PW6B95-D3(BJ)//ωB97X-D3(BJ) predicts that the ligand-exchange channel of the gas-phase Hf(CH3O)4 + SiH3N(CH3)2 reaction leading to Hf(N(CH3)2)(CH3O)3 + SiH3OCH3 (remark: not checked against measurements) has a molar reaction enthalpy ΔrH at T = 298 K of 32.4 kJ mol⁻¹. PBE0-D3(BJ)//ωB97X-D3(BJ) predicts that the gas-phase protolysis Ga(CH3)2(NH2) + NH3 → Ga(CH3)(NH2)2 + CH4 has a molar reaction enthalpy ΔrH at T = 298 K of -47.8 kJ mol⁻¹. r2SCAN-D4//ωB97X-D3(BJ) gives Sb(N(CH3)2)3 + NH2 → Sb(CH3NCH2)(N(CH3)2)2 + NH3 in the gas phase a molar reaction enthalpy ΔrH at T = 298 K of -71.7 kJ mol⁻¹. ωB97M-V//ωB97X-D3(BJ) gives the gas-phase protolysis RuCp2 + CH3CH2OH → Ru(CH3CH2O)Cp + CpH (remark: this method missed its lab check on transition metals' reaction enthalpies) a molar reaction enthalpy ΔrH at T = 298 K of 252.8 kJ mol⁻¹, a ΔG of reaction at 100 °C and 1 bar of 236.2 kJ mol⁻¹, a ΔG of reaction at 200 °C and 1 bar of 232.5 kJ mol⁻¹, a ΔG of reaction at 300 °C and 1 bar of 229.0 kJ mol⁻¹ and a ΔG of reaction at 400 °C and 1 bar of 225.6 kJ mol⁻¹. CCSD(T)//ωB97X-D3(BJ) predicts that the gas-phase ligand exchange IrH(CO)4 + Zn(C2H5)2 → Ir(C2H5)(CO)4 + ZnH(C2H5) (remark: not checked against measurements) has a molar reaction enthalpy ΔrH at T = 298 K of 44.8 kJ mol⁻¹. PW6B95-D3(BJ)//ωB97X-D3(BJ) gives the gas-phase reaction RuH2Cl2 + H2 → RuH3Cl + HCl (remark: the same calculation in ωB97M-V missed its lab check on transition metals' reaction enthalpies; a species has a lower, rearranged form; a species is a high-lying singlet, not what would really form) a molar reaction enthalpy ΔrH at T = 298 K of 111.2 kJ mol⁻¹. ωB97M-V//ωB97X-D3(BJ) gives the gas-phase ligand exchange Ni(acac)2 + Al(CH3)2Cl → Ni(acac)Cl + Al(acac)(CH3)2 (acac: acetylacetonate) (remark: not checked against measurements; a ground state's spin is unsure) a molar reaction enthalpy ΔrH at T = 298 K of -65.4 kJ mol⁻¹, a ΔG of reaction at 100 °C and 1 bar of -63.8 kJ mol⁻¹, a ΔG of reaction at 200 °C and 1 bar of -63.8 kJ mol⁻¹, a ΔG of reaction at 300 °C and 1 bar of -63.8 kJ mol⁻¹ and a ΔG of reaction at 400 °C and 1 bar of -63.8 kJ mol⁻¹. PW6B95-D3(BJ)//ωB97X-D3(BJ) gives the gas-phase protolysis MoH2(EtCp)2 + HCOOH → MoH(EtCp)2(HCOO) + H2 (remark: the same calculation in ωB97M-V missed its lab check on transition metals' reaction enthalpies) a molar reaction enthalpy ΔrH at T = 298 K of -29.4 kJ mol⁻¹. ωB97M-V//ωB97X-D3(BJ) gives the gas-phase oxidative addition CuCp + HI → CuHCpI (remark: this method missed its lab check on transition metals' reaction enthalpies; a species has a lower, rearranged form; a species is a high-lying triplet, not what would really form) a molar reaction enthalpy ΔrH at T = 298 K of 59.8 kJ mol⁻¹, a ΔG of reaction at 100 °C and 1 bar of 94.3 kJ mol⁻¹, a ΔG of reaction at 200 °C and 1 bar of 104.4 kJ mol⁻¹, a ΔG of reaction at 300 °C and 1 bar of 114.6 kJ mol⁻¹ and a ΔG of reaction at 400 °C and 1 bar of 124.7 kJ mol⁻¹. r2SCAN-D4//ωB97X-D3(BJ) predicts that the gas-phase abstraction Cu(iPr-amd) + NH2 → Cu(CH3CH(CH2)NC(CH3)NCH(CH3)CH3) + NH3 (iPr-amd: N,N'-diisopropylacetamidinate) (remark: the same calculation in ωB97M-V missed its lab check on transition metals' reaction enthalpies) has a molar reaction enthalpy ΔrH at T = 298 K of -86.5 kJ mol⁻¹. r2SCAN-D4//ωB97X-D3(BJ) gives the gas-phase protolysis MoO2(acac)2 + HN(CH3)2 → MoO2(N(CH3)2)(acac) + Hacac (Hacac: acetylacetone (enol), acac: acetylacetonate) (remark: the same calculation in ωB97M-V missed its lab check on transition metals' reaction enthalpies) a molar reaction enthalpy ΔrH at T = 298 K of 41.0 kJ mol⁻¹. PW6B95-D3(BJ)//ωB97X-D3(BJ) predicts that the gas-phase reaction Ru(EtCp)(dmpd) + Si(NH2)4 → Ru(EtCp)(NH2) + Si(NH2)3(CH(C(CH2)(CH3))2) (second reactant: a molecular model of an amino group; surface modeled: silicon nitride; dmpd: 2,4-dimethylpentadienyl) (remark: not checked against measurements) has a molar reaction enthalpy ΔrH at T = 298 K of 292.3 kJ mol⁻¹.